| formula | symmetry | system | theory | remark | result |
|---|---|---|---|---|---|
| C12H24CaCl2N6O7 | C2 | electrons | r²SCAN + SOC | The electrons are so heavy that they may hop rather than move in bands, which the calculation assumes | highest power factor over relaxation time (300 K) 11 ×10¹⁰ W/(m K² s); highest power factor over relaxation time (600 K) 9.3 ×10¹⁰ W/(m K² s); highest power factor over relaxation time (900 K) 8.4 ×10¹⁰ W/(m K² s) |
| rhombohedral CsGa₇ | #166 | mobile electrons | r²SCAN + SOC | The undoped crystal's own electrons and holes change the coefficient by 10 μV/K or more up to 10²¹ per cm³ at 300 K, up to 10²¹ at 600 K and up to 10²¹ at 900 K, and the second set's often at heavier doping and lower temperature too. Those values hang on the overlap, and on giving electrons and holes the same relaxation time. r2SCAN can close a real gap. HSE06 gives these bands no gap | highest power factor over relaxation time (300 K) 10 ×10¹⁰ W/(m K² s); highest power factor over relaxation time (600 K) 22 ×10¹⁰ W/(m K² s); highest power factor over relaxation time (900 K) 30 ×10¹⁰ W/(m K² s) |
| monoclinic Mg₂Ge₂As₃P | #5 | mobile electrons | r²SCAN + SOC | - | highest power factor over relaxation time (with a coefficient of at least 100 microvolt per K, 300 K) 24 ×10¹⁰ W/(m K² s) |
| tetragonal GaAlSb₂ | #115 | mobile electrons | r²SCAN + SOC | The undoped crystal's own electrons and holes change the coefficient by 10 μV/K or more up to 10¹⁸ per cm³ at 900 K, and the second set's often at heavier doping and lower temperature too. Those values hang on the gap, and on giving electrons and holes the same relaxation time. r2SCAN usually makes a gap too narrow. HSE06 gives these bands a gap of 0.86 eV | highest power factor over relaxation time (with a coefficient of at least 100 microvolt per K, 300 K) 3.4 ×10¹⁰ W/(m K² s); highest power factor over relaxation time (with a coefficient of at least 100 microvolt per K, 600 K) 16 ×10¹⁰ W/(m K² s); highest power factor over relaxation time (with a coefficient of at least 100 microvolt per K, 900 K) 60 ×10¹⁰ W/(m K² s) |